Simulation summary

CdPb<sub>4</sub>Se<sub>5</sub> in I4/mmm / DFT (PBEsol) / computed band gap 0.16 eV
C<sub>18</sub>H<sub>10</sub>O<sub>4</sub> in P-1 / SCC-DFTB+LJ (tight binding) (remark: doubtful) / conduction-band effective mass 4.12 m_0
monoclinic HfO2 in P21/c, +4.5% shear strain between [010] and [001] / LMBJ (remark: doubtful) / m<sub>h</sub>* (harmonic average over directions) 2.696 m_0
tetragonal K2NaLaF6 in P4/mbm / DFT (PBEsol) / volume 18.3 Å³/atom